Compound & Case & Functional & ¹⁴N nuclear quadrupole coupling constant [MHz] & Spin density integrated over the atom's Voronoi cell [electrons] \\
\hline
hexagonal GaN & tungsten dopant on a gallium site (WGa), charge +2, spin 1/2, about Cs symmetry, nucleus: N with 1 W at 1.94 Å and 3 Ga at 2.03 Å, 1.94 Å from the atom with the most spin & r2SCAN on HSE06 geometries & 0.71 & 0.052 \\